Computed values

- zinc-blende InAs (F-43m), interstitial Cr: r2SCAN+rVV10 with HSE06 band edges (remark: a lower state may be missing; spin-orbit coupling matters here, and is left out; less sure for a partly filled d or f shell; a charge may not be stable; this method missed its lab check) (+2/+1) double donor level above the valence band 0.06 eV, (+2/+1) double donor level below the conduction band 0.37 eV
- amorphous InGaZnO4 generated with a cooling rate of 3 K/ps, O atom (bonded to 1 In, 1 Ga and 2 Zn; to 2 Ga and 2 Zn without the defect; 3.01 Å from the defect) at interstitial H (charge -1; as a hydroxyl; nearest metals Ga at 2.3 Å, Zn at 2.5 Å, Zn at 2.6 Å, In at 3.0 Å and Zn at 3.1 Å): DFT-r2SCAN (remark: such values missed their lab check; a learned potential made the glass; it may ionize in a larger cell; metals trap two of the electrons, and in HSE06 such forms are almost never as stable as charge +1) ¹⁷O QCC (C_Q) -2.23 MHz, EFG asymmetry parameter η 0.82
- Ni + Tc system (two neutral atoms in free space), lowest-energy electronic solution found, vs. two non-interacting atoms: scalar-relativistic CCSD(T) (remark: not checked against measurements; less sure, as one determinant describes the pair poorly) energy relative to the separated atoms at R = 0.8 Å 308.4 eV, energy relative to the separated atoms at R = 0.9 Å 181.6 eV, energy relative to the separated atoms at R = 1 Å 109.1 eV, energy relative to the separated atoms at R = 1.1 Å 65.74 eV, energy relative to the separated atoms at R = 1.2 Å 39.43 eV, energy relative to the separated atoms at R = 1.3 Å 23.47 eV
- t-ZrO2 (100) slab in vacuum (P42/nmc, 8 cation layers), top and bottom surfaces each with 3 O swapped for as many NH per 37 Å², Miller indices of the 3.6 × 3.6 × 5.2 Å cell: r2SCAN+rVV10 (remark: not checked against measurements; it may have no barrier to the lower form; sensitive to the arrangement of H; only metastable; the k-mesh can miss a band edge) EEA from the bulk CB edge on the high-vacuum-level side of the film 1.12 eV, EA (bulk band edge, lower-vacuum-level surface) 1.03 eV
- Mo5 cluster adsorbed on monolayer MoTe2, lowest total energy among the structures sampled, no cluster-surface reaction: r2SCAN+rVV10 (remark: this method missed its lab check; an atom lies within the surface; includes the cost of raising sunken adatoms to the surface; the program warned about an electronic state) ΔE for detaching one adatom to infinite separation on the surface 0.98 eV
- ordered Hf0.5Zr0.5O2 (Pc), Cu-on-Hf substitution (Cu_{Hf}), polar orthorhombic phase, Hf and Zr in alternate (001) planes, charge -1, spin 1, about C1 symmetry, nucleus: Zr with 7 O at 2.04 to 2.28 Å, 3.5 Å from the atom with the most spin: DD-PBE0 on HSE06 geometries integrated spin magnetization in the atom's Voronoi volume 0.004 electrons
- H-terminated Si(111) with one H per top-layer Si atom, etch step (*Si)SiCl3 + HF(g) + H2O(g) → *SiH + H2O(g) + SiCl3F(g) (HF breaking the last Si-Si back bond, with H2O as the proton's relay), surface unit cell of 1.15 nm²: r2SCAN+rVV10 (remark: not checked against measurements) joint adsorption energy of both molecules prior to reaction, with negative values for bound states -0.79 eV, net reaction energy including product desorption, relative to the separated reactants -1.07 eV, E(adsorbed products) − E(separated reactants) -1.47 eV, ΔE_des for both gaseous products 0.41 eV
- substitutional Hf at a site 3.7 Å below the Rh(100) surface: rev-vdW-DF2 (remark: this method missed its lab check on pure metals) Hf-for-Rh substitution energy vs. solid hafnium and rhodium -2.29 eV
- (100) face of bare copper, ordered monolayer of the phosphonic acid C6H7O3P (R-PO(OH)2 → RPO3H* + ½ H2, R = phenyl), areal density 3.94 nm⁻², 2-molecule supercell: optB88-vdW on rev-vdW-DF2 geometries (remark: not checked against measurements) energy of reaction per attached molecule starting from the unfunctionalised substrate and the gas (negative if downhill) -2.29 eV
- rutile cell of 8 TiO2 formula units in which silicon replaces 1 of the titanium atoms, P1 film, (101) orientation, epitaxially clamped to MoO2, axes of the rutile aristotype: DFT-PBEsol (remark: not checked against measurements) unit-cell edge length a 4.654 Å, unit cell parameter b 4.846 Å, cell length c 2.874 Å, V_cell/Z 32.37 Å^3, maximum deviation from 90° of the angles between lattice vectors 2.6 deg
- β-Si3N4(0001) with 6.0 NH2 and 6.0 NH per nm², band of the N-H stretch of weakly hydrogen-bonded NH bonded to two Si (one mode per cell) at the reacting site after the step N-MoF5* + N2H4 → N-MoF4(NHNH2)* + HF (earlier: MoF6 binds at N-H and loses F as HF; one surface proton had also moved), 1.5 nm² cell: r2SCAN+rVV10 (remark: the product may have lower forms) average bond length for the stretching mode 1.018 Å, Cartesian IFC between the bonded atoms in the bond direction 39.7 eV/Å², length of the H···F hydrogen bond 2.24 Å
- HfSi2 (Cmcm), Si vacancy: RPBE (remark: the same calculation in r2SCAN missed its lab check on diffusion in compounds) energy barrier for migration in the a direction, Em 1.36 eV, Ea for diffusion ∥ a, including the formation energy, stoichiometric material at 300 °C 1.93 eV, diffusion barrier along [100] with the lowest metastable state along the pathway as the energy zero 0.71 eV, migration barrier along b 1.63 eV, b-axis diffusion activation energy, E_f + Em, stoichiometric crystal at 300 °C 2.20 eV, migration energy along the c axis 0.32 eV
- rhombohedral LaAlO3 (R-3c), Mg-on-Al substitution (Mg_{Al}), lowest-energy configuration for each charge state: DD-r2SCAN (remark: rough, as the host's stress is far from linear; the supercell may bias an open shell's anisotropy; not checked against measurements) formation energy shift per percent of tensile biaxial (001) strain, q = +1, at EF = EV -269 meV/%, dE_f/dε for uniaxial stress ∥ [100] (ε > 0 in tension, q = +1, EF = E_VBM, min. over orientations) -69 meV/%, formation energy change per unit tensile strain under [100] uniaxial stress, highest value over orientations, q = +1, EF at the valence band maximum -52 meV/%
- hydroxylated (0001) surface of wurtzite ZnO with 5.6 bridging OH groups per nm², surface O atom (bonded to 2 H and Zn; donating 2 H bonds to O; 0.6 Å above the adsorbate-free surface's top heavy atom) beside reacted EtOH (split into C2H5O (on Zn) and H (on O)), surface coverage 0.92 nm⁻²: r2SCAN on r2SCAN+rVV10 geometries (remark: the slab has an unscreened polarization field; other products may be lower) Bader effective charge of oxygen in the ground state -1.34 e, Bader charge on core-ionised O, counting the hole's positive charge -0.85 e
- Ge (Fd-3m), ordered alloy with Ti on 1 of 16 Ge sites, neutral Ge15Ti cell of symmetry F-43m, in tension along [111], other stresses relaxed: DFT-r2SCAN (remark: not checked against measurements; earlier instabilities weren't tested) ideal tensile strength σ_ideal at the first Cauchy stress maximum 12.9 GPa, engineering strain at the peak of the tensile stress–strain curve 18.6 %, change in ideal tensile strength relative to the pure host -11.4 %
- gaseous TiF2(NMe2), name: (dimethylamido)difluorotitanium: r2SCAN-D4//ωB97X-D3(BJ) (remark: not checked against measurements) ionisation energy (vertical) 7.41 eV, adiabatic ionization potential 7.27 eV, EA_v 0.23 eV
- rs-AlN with 25 cation% Zn and 25 cation% Ti, relaxed lattice parameters and positions (zero stress), one Al24Zn12Ti12N48 SQS, no configurational averaging: r2SCAN+rVV10 volume per cation site 18.06 Å^3
- gas-phase electron–CHBr collision process yielding the CH⁺ fragment ion, a neutral Br atom and 2 free electrons: r2SCAN-D4//ωB97X-D3(BJ) (remark: a ground state's spin is unsure) thermochemical onset at 0 K 14.61 eV
- TaI5 + N2H4 → Ta(NH2NH)I4 + HI (gas-phase protonolysis): ωB97M-V//ωB97X-D3(BJ) (remark: this method missed its lab check on activation energies) 298 K enthalpy of the transition structure for elementary step 2 of 2 on the singlet PES relative to infinitely separated reactants -55.5 kJ mol⁻¹
- a-InGaZnO (In:Ga:Zn = 2:1:1) with one O atom replaced by Cl, O site originally coordinated by two Ga (1.83, 1.84 Å) and one Zn (2.03 Å), Fermi level at the CBM, referenced to ½Cl2 and ½O2: DFT-HSE06 (remark: a learned potential made the glass; not checked against measurements; one site in one model) E^f (q = +1) 2.14 eV, E^f (q = -1) 3.81 eV
- amorphous Ga2O3 (a-Ga2O3), O atom (bonded to 3 Ga; 3.06 Å from the defect) (the higher in shift of 2 such) at an O vacancy (charge 0; the missing O was bonded to 3 Ga; nearest metals Ga at 1.6 Å, Ga at 1.6 Å, Ga at 1.9 Å, Ga at 3.4 Å and Ga at 3.5 Å): DFT-r2SCAN (remark: not checked against measurements; a learned potential made the glass; with the core hole its sign may differ) initial-state oxygen 1s core-electron binding energy minus its mean value in the film without defects 0.34 eV, initial-state O 1s core-level binding energy shift relative to the same atom in the defect-free structure -0.10 eV
- perovskite phase of SrTiO3, (001) film clamped to the lattice of SrMoO3, space group Ima2, pseudocubic axes a ≤ b: DFT-PBEsol (remark: not checked against measurements; omits the quantum motion that keeps real SrTiO3 non-polar) average polar displacement of Ti along a 0.107 Å, average Ti polar off-centering along b 0.107 Å, average polar displacement of Ti along c 0.000 Å
- aqueous cleavage of the Si-N bond of Si(SiH3)(NH2)2-NHSiH3 (a cluster model of silicon-rich nitride) by OH⁻, extra explicit waters: 3, etchant: 1 M, mechanism: associative: PBE0-D3(BJ)/SMD//B3LYP-D4 (remark: this method missed its lab check) reactant-complex free energy at 25 °C, referenced to the free reactants 29.1 kJ mol⁻¹, Gibbs free energy change at 25 °C from the separated reactants to transition state 1 (Si-O bond-forming step) 53.2 kJ mol⁻¹, free energy ΔG of the reaction intermediate referenced to infinitely separated reactants (adduct, 25 °C) 24.7 kJ mol⁻¹, ΔG‡ of the second TS (Si–N scission with H transfer, 25 °C) measured from the separated reactants 48.5 kJ mol⁻¹, ΔGPC relative to isolated reactants (T = 25 °C) -23.4 kJ mol⁻¹
- rutile-phase TiO2 containing 4 La in place of Ti and 2 vacant O sites per 8 formula units, lowest arrangement found, stress-free, space group Cc, the ideal rutile cell's axes a ≤ b, single domain at 0 K and fixed strain: DFT-PBEsol (remark: the same calculation in r2SCAN+rVV10 missed its lab check; the rutile cell is probably only metastable; the rutile cell is partly reconstructed; undoped rutile TiO2 comes out much too soft) lowest principal value of the static dielectric constant κ 19.4, middle eigenvalue of the static dielectric tensor 19.5, largest eigenvalue of the static dielectric tensor 31.4